First-principles data

Task: estimate the r2SCAN+rVV10 result for the band of the Ru-C stretch of CH bonded to two C and Ru (mixed with the skeletal bend at CH bonded to two C and Ru; the higher in wavenumber of 2 such; one mode per cell) at the reacting site after the step aniline → NHPh* + H* (aniline dissociates at a bond to H) on clean (0001) surface of ruthenium (in-plane cell area of 1.0 nm²) (remark: such values missed their lab check in r2SCAN+rVV10; the product may have lower forms).
Answer: ω_harm 519 cm⁻¹ and ν̃_harm with H replaced by ²H 481 cm⁻¹

Task: estimate the r²SCAN result for a Zn atom (bonded to 4 O; 2.10 Å from the defect) at an O vacancy (charge +2; the missing O was bonded to 1 In, 1 Ga and 2 Zn; nearest metals Zn at 2.1 Å, In at 2.5 Å, Ga at 2.6 Å, Zn at 2.7 Å and Zn at 3.5 Å) in amorphous 4:2:3 indium-gallium-zinc oxide (remark: such values missed their lab check; a learned potential made the glass; includes a lasting rearrangement of the glass; the sign means little, as η is near 1).
Answer: ⁶⁷Zn quadrupolar coupling constant C_Q -17.9 MHz and EFG asymmetry parameter η 0.94

Task: estimate the rev-vdW-DF2 result for substitutional Si on the N site (Si_N) in freestanding monolayer h-BN (remark: depends on the cell's size; a lower bound, as the guest's own compounds aren't counted; not checked against measurements).
Answer: ΔEf, neutral charge state, B-rich, Si supplied by diamond-cubic Si 4.96 eV and ΔEf, neutral charge state, N-rich, Si supplied by diamond-cubic Si 7.51 eV

Q: What does ωB97M-V//r2SCAN+rVV10 give for HfCl4 on the α-cristobalite SiO2(101) facet with 4.9 Cl atoms per nm² (non-dissociative adsorption, θ = 0.61 nm⁻²) (remark: not checked against measurements)?
A: The adsorbate binding energy Eb (more negative = stronger binding) is -0.45 eV.

Q: What does r²SCAN give for wurtzite GaN with In on 16.7% of the cation sites ((0001) film at +3% biaxial strain, one quasi-random Ga40In8N48 cell) (remark: not checked against measurements)?
A: The static dielectric constant perpendicular to c at fixed strain is 11.33 and the ε∥(0) for E ∥ c at fixed strain is 11.77.

Task: estimate the rev-vdW-DF2 result for CH2NH2* → CHNH2* + H* on Si-terminated TiSi(210) (b < c < a) (remark: not checked against measurements).
Answer: reaction energy with each species adsorbed separately -0.16 eV

Q: What does LC-ωPBE-D3(BJ)/SMD//B3LYP-D4 give for the reaction Si(OH)F2-OSiH3 + HO2⁻ (aq, Si-O cleavage, anion O-O bond kept, SiO2 cluster model) (associative attack at 1 molar etchant, with 3 more water molecules included explicitly) (remark: this method missed its lab check)?
A: The Gibbs free energy of association of the separated reactants into the reactant complex at 25 °C is -37.1 kJ mol⁻¹, the activation free energy from the separated reactants to the first transition state (Si–O bond formation) at 25 °C is 13.4 kJ mol⁻¹, the relative Gibbs energy of intermediate 1 (adduct, 25 °C, separated reactants = 0) is -33.4 kJ mol⁻¹, the Gibbs energy of the Si–O bond-forming transition state (TS2) at 25 °C measured from the reactants at infinite separation is -0.3 kJ mol⁻¹, the relative Gibbs energy of the adduct INT2 (25 °C, separated reactants as zero) is -4.3 kJ mol⁻¹ and the G(TS3, 2 H transfers) − ΣG(isolated reactants) at 25 °C is 32.3 kJ mol⁻¹.

Q: What does optB86b-vdW on r2SCAN geometries give for vacancy-assisted Co migration in NbC in Fm-3m, cubic (substituting for C, as a complex with a vacant C site) (remark: not checked against measurements; activation energies built on it missed their lab check)?
A: The Em (3D) is 2.38 eV and the energy of the highest solute–vacancy exchange transition state above the lowest-energy solute–vacancy pair is 1.44 eV.

Task: estimate the transition-state theory on r2SCAN+rVV10 result for the reaction N-H* + MoF6 → N-MoF5* + HF (first ligand exchange) on β-Si3N4(0001), surface coverage 6.0 NH2 nm⁻² and 6.0 NH nm⁻² (A = 1.50 nm² per surface cell) (remark: this method missed its lab check on barriers; a lower path may exist).
Answer: lg(k/s⁻¹), adsorbed state → TS, at 400 °C 5.7

Task: estimate the optB88-vdW//rev-vdW-DF2 result for CH2CCHC(CH2)O* → CH2C(O)CHCCH* + H* on Mo(110) (remark: not checked against measurements).
Answer: reaction energy with each species adsorbed separately -0.75 eV

Q: What does HSE06 ΔSCF give for an In atom (bonded to 7 O at 2.08 to 2.48 Å; 4.8 Å into the amorphous In3GaZn2O8 from the interface) in a stack of a-HfO2-coated a-In3GaZn2O8 (remark: atoms' shifts narrowly missed their lab check; one small model of the interface)?
A: The indium 3d binding energy minus its average over the interior of the amorphous In3GaZn2O8 layer is -0.39 eV.

Q: What does HSE06-D3//r2SCAN+rVV10 give for Si(OEt)4 adsorbed on bare Si(100), with buckled dimers (p(2×2)) (coverage 0.85 per nm², reacted: split into SiC6H15O3 (on Si) and C2H5O (on Si), 1 Si-O and 1 C-H bonds opened and 1 Si-H bond formed) (remark: the same calculation in r2SCAN+rVV10 missed its lab check; other products may be lower)?
A: The reactive chemisorption energy, gas-phase reference (negative = exothermic) is -2.45 eV.

Task: estimate the ωB97M-V/SMD//B3LYP-D4 result for the cleavage of the Si–Si bond in the Si cluster model SiH2(OH)-SiH2F by aqueous OH⁻ (associative attack at 1 molar etchant, with 3 more water molecules included explicitly) (remark: this method missed its lab check).
Answer: Gibbs free energy of association of the separated reactants into the reactant complex at 25 °C -13.0 kJ mol⁻¹, free energy of TS1 (Si–O formation with H transfer) relative to the isolated reactants at 25 °C 30.6 kJ mol⁻¹, relative Gibbs energy of intermediate 1 (adduct, 25 °C, separated reactants = 0) -10.7 kJ mol⁻¹, free energy of the second transition state (Si–Si bond breaking) with respect to the isolated reactants at 25 °C 9.3 kJ mol⁻¹, ΔG of the second intermediate vs. separated reactants (bond broken, new group bound to the center, 25 °C) -19.2 kJ mol⁻¹ and relative Gibbs energy of the third transition state (hydrogen transfer, 25 °C, separated reactants = 0) -14.7 kJ mol⁻¹

Task: estimate the HSE06 (relaxed in HSE06) result for nitrogen incorporated in place of oxygen in an amorphous In-Zn-O network (In-to-Zn ratio of 1 to 5) (in place of an O atom that was bonded to four Zn atoms at 1.94, 1.94, 2.03 and 2.14 Å) (remark: a learned potential made the glass; not checked against measurements, and a related check on crystals missed; one site in one model).
Answer: E(+1/-1) - E_VBM 1.36 eV

Task: estimate the ωB97X-D3(BJ) result for gaseous Al(NEt2)3⁻ (doublet, anion of: tris(diethylamido)aluminium) (remark: the ion is at best metastable).
Answer: Al(center)–N(ligand) distance 1.853 angstrom and θ(N–Al–N) 110 °

Task: estimate the rev-vdW-DF2 result for the surface reaction Al(CH3)3Cl(ads) + Rh(CO)2(ads) → Al(CH3)2Cl(ads) + Rh(CH3)(CO)2(ads) on Al/Rh-terminated RhAl(110) (remark: this method puts whole depositions too far uphill; a pose with a barely broken bond is lower).
Answer: reaction energy with each species adsorbed separately -0.34 eV

Task: estimate the transition-state theory on HSE06-D3(BJ)//r2SCAN+rVV10 result for the reaction O-H* + Ru(EtCp)2 → O-Ru(EtCp)* + EtCpH (Ru(EtCp)2 = bis(ethylcyclopentadienyl)ruthenium) at a full inhibitor layer of aniline (bound by aniline + OH* → C6H6N* + H2O; 4.5 per nm²) on amorphous Al2O3 with 7.2 OH per nm² (1.11 nm² cell, gas at 10 Pa) (remark: not checked against measurements; from a constrained structure, not a true saddle; one patch of a glass that a learned potential made; the final products' energy is unknown; the slab has a lower form; with estimated vibrations).
Answer: log₁₀ of the net reaction rate per surface site (s⁻¹) at 150 °C, side reactions ignored -109.2, log₁₀ of the net reaction rate per surface site (s⁻¹) at 250 °C, side reactions ignored -88.8 and log₁₀ of the net reaction rate per surface site (s⁻¹) at 350 °C, side reactions ignored -74.9

Q: What does ωB97X-D3(BJ) give for gaseous ZnCl(O2CH) (name: chloro(formato)zinc)?
A: The Zn–Cl distance is 2.099 angstrom, the Zn(center)–O(ligand) distance is 2.031 angstrom, the Cl–Zn–O valence angle is 147 ° and the θ(O–Zn–O) is 65 °.

Q: What does optB88-vdW//r2SCAN+rVV10 give for the reaction EtOH → C2H5O* + H* (by C-H scission; EtOH = ethanol) on bare Co(0001) (0.84 nm² cell) (remark: r2SCAN+rVV10 missed its lab check on barriers)?
A: The ETS − EIS, with the adsorbed state as initial state (IS) is 0.94 eV and the ETS relative to the separated reactants is 0.25 eV.

Task: estimate the r2SCAN with spin–orbit coupling + Boltzmann transport with a constant relaxation time result for KNb4O6 in P4/mmm, tetragonal (DFT-r2SCAN optimised crystal structure) (remark: the same calculation in r2SCAN missed its lab check on Hall coefficients for a constant mean free path).
Answer: ordinary low-field Hall coefficient RH for B ∥ a at 295 K (negative for electrons) 1.40 ×10⁻¹⁰ m³/C, ordinary weak-field Hall coefficient at 295 K with the field along the c axis (negative for electron-like carriers) 3.11 ×10⁻¹⁰ m³/C and direction-averaged ordinary low-field Hall coefficient RH at 295 K (negative for electrons) 1.97 ×10⁻¹⁰ m³/C

Q: What does binary-encounter-Bethe (BEB) theory on Hartree-Fock orbitals with an ωB97M-V threshold give for gaseous Mg(vinyl)Cl (name: chloro(vinyl)magnesium) (remark: not checked against measurements)?
A: The Maxwellian electron-impact ionization rate coefficient at Te = 2 eV is 3.2e-16 m³/s, the Maxwellian electron-impact ionization rate coefficient at Te = 3 eV is 2.7e-15 m³/s, the Maxwellian electron-impact ionization rate coefficient at Te = 5 eV is 1.7e-14 m³/s and the Maxwellian electron-impact ionization rate coefficient at Te = 10 eV is 8.3e-14 m³/s.

Q: What does r2SCAN+rVV10 with spin–orbit coupling give for Au_S in free-standing monolayer 1T-SnS2 (remark: depends on the cell's size; such values missed their lab check)?
A: The E(0/-1) - E_VBM is 2.17 eV, the E_CBM - E(0/-1) is -0.21 eV and the (0/-1) charge transition level relative to the vacuum level is -4.94 eV.

Task: estimate the B3LYP-D4/C-PCM result for the aqueous cleavage of the Si-O bond of Si(CH3)3-OSi(OH)3 (a cluster model of a silylated oxide or low-k film) by water (helped by NH4⁺) (reactants plus 3 explicit H2O, etchant conc. 1 M, direct non-adduct route) (remark: this method missed its lab check).
Answer: rise in G at 25 °C evaluated between the same two points as the ωB97M-V barrier 135.1 kJ mol⁻¹

Q: What does harmonic transition-state theory on optB88-vdW//rev-vdW-DF2 give for the reaction Al(Me-amd)(CH3)* → Al(CH3)* + Me-amd* on Al-terminated RuAl(100) (Me-amd: N,N'-dimethylacetamidinate) (remark: the same calculation in rev-vdW-DF2 missed its lab check on barriers)?
A: The 200 °C forward rate constant, log10(k/s⁻¹) is 6.2, the 300 °C forward rate constant, log10(k/s⁻¹) is 7.6, the 400 °C forward rate constant, log10(k/s⁻¹) is 8.6 and the common logarithm of the rate constant of the back reaction in s⁻¹ per site, at 300 °C and unit coverages is 11.3.